First-principles data

| Compound | Space group | Case | Method | Result | expt. |
|---|---|---|---|---|---|
| CdFe2O4 | I41/amd | +2% biaxial strain in the (001) plane | GGA-PBEsol | net magnetic moment 0.00 μB/atom | - |
| Nb2O9Sr3V | P-3m1 | - | PBE+U | net magnetic moment 0.20 μB/atom | - |
| Cl2NbS2 | C2/m | -0.8% uniaxial strain along [100] | GLLB-SC | computed band gap 2.45 eV | unstrained Cl2NbS2 (C2/m): band gap = 1.89 eV (single crystal, 298 K, indirect, optical absorption) |
| Br3Ca2PSn | P4/mmm | - | r²SCAN | lattice constant a 5.941 Å; lattice constant c 5.868 Å; density 3.765 g/cm³; mean distance to the nearest neighbour 2.939 Å | - |